Computed values

1. AlB4N5 [I-4], neutral v_N defect (3-fold site), 30-atom cell: evGW0@r2SCAN theoretical maximum gap around the Fermi energy 2.123 eV, theoretical gap between the highest occupied and lowest unoccupied levels 2.055 eV